Relaxed structures from a DFT study of Na on Zn's site in ZnO (P63mc)

They can include metastable forms, forms that only their symmetry keeps from distorting, and reference structures, such as a clean host or a free molecule. Many lattices were held, and may come from another functional. Learned potentials proposed many of the starting structures, and made any amorphous part.

A supercell with the defect (1 Na, 36 O and 35 Zn atoms, charge -1), relaxed in r2SCAN:
72
Lattice="1.6177 -8.4059 -5.2115 -1.6177 8.4059 -5.2115 9.7063 0 -5.2115" pbc="T T T"
O 8.08 -0.921 -13.634
Zn 9.708 -1.865 -13.062
Zn 8.086 0.952 -13.045
O 8.068 -4.672 -11.061
O 6.462 -1.88 -11.061
O 9.708 -1.871 -11.065
O 8.092 0.953 -11.073
O 6.467 3.728 -11.051
O 4.854 0.927 -11.047
O 8.087 6.539 -10.854
Zn 6.471 -3.731 -10.406
Zn 9.708 -3.746 -10.431
Zn 1.619 -0.935 -10.417
Zn 4.86 -0.941 -10.416
Zn 8.088 -0.927 -10.435
Zn 3.241 1.869 -10.422
Zn 6.475 1.862 -10.422
Zn 4.863 4.681 -10.432
Zn 8.087 4.67 -10.418
O 9.706 -3.933 -8.517
O 3.237 -3.742 -8.457
O 7.921 -0.827 -8.52
O 0.024 1.833 -8.456
O 6.445 1.902 -8.45
O 4.846 4.678 -8.456
O 8.058 -6.57 -8.448
O 6.469 -3.724 -8.431
O 1.635 -0.931 -8.424
O 4.815 -0.931 -8.445
O 3.246 1.875 -8.447
O 1.623 4.657 -8.429
O 8.09 4.653 -8.422
Zn 6.449 -7.492 -7.815
Zn 1.623 -4.675 -7.821
Zn 8.089 -4.689 -7.825
Zn 4.856 -4.65 -7.804
Zn 3.228 -1.883 -7.814
Na 9.699 -1.869 -7.833
Zn 6.462 -1.843 -7.821
Zn 1.637 0.93 -7.816
Zn 4.86 0.929 -7.82
Zn 8.069 0.948 -7.823
Zn -0.007 3.711 -7.821
Zn 3.245 3.736 -7.81
Zn 6.459 3.752 -7.816
Zn 1.623 6.54 -7.822
Zn 4.861 6.539 -7.817
O 1.638 -4.677 -5.854
O 3.246 -7.466 -5.838
O 4.858 -4.666 -5.828
O 3.247 -1.889 -5.847
O 6.466 -1.86 -5.838
O 1.624 0.947 -5.848
O 4.847 0.93 -5.842
O 8.08 0.95 -5.838
O 0.003 3.726 -5.836
O 3.24 3.735 -5.835
O 1.626 6.535 -5.838
Zn 1.62 -6.539 -5.216
Zn 3.233 -3.741 -5.193
Zn 1.624 -0.936 -5.216
Zn 4.844 -0.937 -5.207
Zn 8.09 -0.925 -5.203
Zn 0.001 1.859 -5.208
Zn 3.234 1.866 -5.199
Zn 6.462 1.875 -5.206
Zn 1.614 4.669 -5.224
O 1.782 -0.839 -3.302
O 4.877 -0.942 -3.237
O 0.001 1.869 -3.232
O 3.252 1.906 -3.227
Zn 1.632 0.938 -2.612

A supercell with the defect (1 Na, 36 O and 35 Zn atoms, charge -1), relaxed in HSE06:
72
Lattice="1.6177 -8.4059 -5.2115 -1.6177 8.4059 -5.2115 9.7063 0 -5.2115" pbc="T T T"
O 8.079 -0.923 -13.633
Zn 9.706 -1.866 -13.058
Zn 8.087 0.949 -13.045
O 8.067 -4.672 -11.061
O 6.459 -1.879 -11.061
O 9.706 -1.87 -11.06
O 8.091 0.954 -11.072
O 4.854 0.929 -11.047
O 6.466 3.731 -11.05
O 8.087 6.539 -10.854
Zn 6.472 -3.731 -10.408
Zn 9.707 -3.746 -10.431
Zn 1.615 -0.935 -10.415
Zn 4.858 -0.939 -10.417
Zn 8.084 -0.926 -10.433
Zn 3.241 1.87 -10.423
Zn 6.475 1.864 -10.423
Zn 4.862 4.681 -10.433
Zn 8.088 4.673 -10.416
O 9.708 -3.934 -8.516
O 3.237 -3.742 -8.455
O 7.923 -0.829 -8.519
O 0.024 1.832 -8.455
O 4.847 4.677 -8.454
O 8.061 -6.569 -8.448
O 6.47 -3.726 -8.432
O 1.634 -0.932 -8.42
O 4.816 -0.93 -8.445
O 3.245 1.875 -8.446
O 6.446 1.899 -8.45
O 1.623 4.659 -8.43
O 8.09 4.652 -8.419
Zn 6.452 -7.489 -7.817
Zn 1.623 -4.677 -7.822
Zn 4.857 -4.651 -7.807
Zn 8.092 -4.688 -7.826
Zn 3.229 -1.883 -7.814
Na 9.702 -1.871 -7.834
Zn 6.462 -1.844 -7.823
Zn 1.636 0.929 -7.818
Zn 4.859 0.93 -7.82
Zn 8.07 0.945 -7.826
Zn -0.006 3.71 -7.823
Zn 3.243 3.737 -7.812
Zn 6.46 3.749 -7.818
Zn 1.623 6.543 -7.822
Zn 4.86 6.538 -7.818
O 1.637 -4.677 -5.853
O 3.247 -7.467 -5.837
O 4.856 -4.666 -5.829
O 3.246 -1.887 -5.847
O 6.464 -1.86 -5.838
O 1.624 0.949 -5.849
O 4.847 0.932 -5.84
O 8.082 0.947 -5.838
O 0.002 3.728 -5.835
O 3.239 3.736 -5.834
O 1.624 6.536 -5.836
Zn 1.62 -6.539 -5.217
Zn 3.232 -3.739 -5.195
Zn 1.623 -0.933 -5.216
Zn 4.844 -0.936 -5.207
Zn 8.091 -0.928 -5.204
Zn 0.002 1.86 -5.21
Zn 3.234 1.867 -5.2
Zn 6.465 1.874 -5.208
Zn 1.614 4.67 -5.223
O 1.783 -0.84 -3.302
O 4.877 -0.94 -3.235
O 0.002 1.867 -3.232
O 3.252 1.905 -3.227
Zn 1.633 0.936 -2.612

A supercell with the defect (1 Na, 36 O and 35 Zn atoms, charge -1), relaxed in PBEsol:
72
Lattice="1.6177 -8.4059 -5.2115 -1.6177 8.4059 -5.2115 9.7063 0 -5.2115" pbc="T T T"
O 8.081 -0.923 -13.632
Zn 9.707 -1.866 -13.054
Zn 8.087 0.951 -13.045
O 8.067 -4.672 -11.061
O 6.459 -1.879 -11.061
O 9.707 -1.87 -11.058
O 8.091 0.955 -11.074
O 6.468 3.731 -11.052
O 4.853 0.928 -11.049
O 8.088 6.539 -10.849
Zn 6.472 -3.73 -10.405
Zn 9.709 -3.749 -10.432
Zn 1.618 -0.934 -10.412
Zn 4.858 -0.939 -10.416
Zn 8.083 -0.924 -10.435
Zn 3.24 1.87 -10.422
Zn 6.474 1.864 -10.423
Zn 4.863 4.682 -10.433
Zn 8.088 4.671 -10.412
O 9.708 -3.944 -8.52
O 3.237 -3.743 -8.458
O 7.915 -0.824 -8.523
O 0.024 1.829 -8.458
O 6.442 1.902 -8.452
O 4.845 4.678 -8.457
O 8.059 -6.572 -8.45
O 6.471 -3.724 -8.431
O 1.634 -0.933 -8.42
O 4.811 -0.929 -8.447
O 3.243 1.876 -8.448
O 1.621 4.658 -8.428
O 8.09 4.652 -8.418
Zn 6.449 -7.491 -7.816
Zn 1.624 -4.678 -7.821
Zn 8.09 -4.692 -7.825
Zn 4.857 -4.649 -7.804
Zn 3.228 -1.886 -7.812
Na 9.702 -1.871 -7.836
Zn 6.457 -1.841 -7.822
Zn 1.637 0.928 -7.816
Zn 4.858 0.931 -7.82
Zn 8.066 0.949 -7.824
Zn -0.006 3.705 -7.821
Zn 3.243 3.737 -7.81
Zn 6.458 3.751 -7.816
Zn 1.628 6.543 -7.821
Zn 4.862 6.538 -7.816
O 1.639 -4.678 -5.855
O 3.247 -7.468 -5.84
O 4.858 -4.666 -5.829
O 3.248 -1.889 -5.847
O 6.466 -1.858 -5.84
O 1.624 0.949 -5.849
O 4.847 0.931 -5.843
O 8.081 0.947 -5.84
O 0.002 3.728 -5.836
O 3.241 3.736 -5.835
O 1.624 6.536 -5.838
Zn 1.62 -6.54 -5.217
Zn 3.233 -3.74 -5.191
Zn 1.626 -0.932 -5.217
Zn 4.845 -0.936 -5.207
Zn 8.091 -0.926 -5.2
Zn 0.002 1.86 -5.208
Zn 3.235 1.868 -5.199
Zn 6.463 1.874 -5.207
Zn 1.615 4.67 -5.223
O 1.791 -0.836 -3.305
O 4.88 -0.941 -3.238
O 0 1.865 -3.232
O 3.253 1.907 -3.229
Zn 1.635 0.939 -2.612

A supercell with the defect (1 Na, 36 O and 35 Zn atoms, charge -1), relaxed in RPBE:
72
Lattice="1.6177 -8.4059 -5.2115 -1.6177 8.4059 -5.2115 9.7063 0 -5.2115" pbc="T T T"
O 8.08 -0.919 -13.64
Zn 9.707 -1.864 -13.066
Zn 8.085 0.956 -13.05
O 8.07 -4.67 -11.061
O 6.464 -1.88 -11.061
O 9.707 -1.87 -11.069
O 8.092 0.951 -11.077
O 6.467 3.728 -11.051
O 4.854 0.926 -11.045
O 8.087 6.54 -10.879
Zn 6.474 -3.73 -10.402
Zn 9.709 -3.741 -10.431
Zn 1.617 -0.934 -10.423
Zn 4.862 -0.942 -10.413
Zn 8.09 -0.927 -10.435
Zn 3.241 1.87 -10.421
Zn 6.477 1.859 -10.421
Zn 4.864 4.682 -10.434
Zn 8.088 4.673 -10.425
O 9.707 -3.92 -8.512
O 3.237 -3.744 -8.459
O 7.937 -0.835 -8.516
O 0.026 1.834 -8.456
O 4.845 4.678 -8.457
O 8.053 -6.569 -8.446
O 6.47 -3.724 -8.427
O 1.635 -0.932 -8.429
O 4.816 -0.933 -8.442
O 3.249 1.875 -8.445
O 6.448 1.901 -8.449
O 1.622 4.656 -8.423
O 8.09 4.655 -8.428
Zn 6.443 -7.494 -7.813
Zn 1.622 -4.676 -7.825
Zn 8.091 -4.687 -7.823
Zn 4.855 -4.648 -7.8
Zn 3.227 -1.888 -7.812
Na 9.701 -1.872 -7.838
Zn 6.466 -1.843 -7.82
Zn 1.64 0.928 -7.818
Zn 4.863 0.928 -7.818
Zn 8.072 0.945 -7.822
Zn -0.008 3.711 -7.818
Zn 3.246 3.735 -7.807
Zn 6.46 3.754 -7.817
Zn 1.619 6.539 -7.819
Zn 4.864 6.539 -7.818
O 1.636 -4.673 -5.856
O 3.245 -7.465 -5.837
O 4.856 -4.664 -5.824
O 3.243 -1.889 -5.845
O 6.464 -1.857 -5.838
O 1.624 0.945 -5.849
O 4.847 0.931 -5.84
O 8.081 0.952 -5.838
O 0.003 3.725 -5.834
O 3.244 3.734 -5.831
O 1.626 6.536 -5.836
Zn 1.619 -6.535 -5.216
Zn 3.231 -3.74 -5.187
Zn 1.618 -0.936 -5.215
Zn 4.841 -0.936 -5.205
Zn 8.092 -0.925 -5.212
Zn 0.002 1.856 -5.209
Zn 3.233 1.865 -5.194
Zn 6.462 1.878 -5.206
Zn 1.616 4.669 -5.225
O 1.768 -0.848 -3.297
O 4.875 -0.945 -3.235
O 0 1.866 -3.232
O 3.247 1.906 -3.223
Zn 1.627 0.934 -2.609
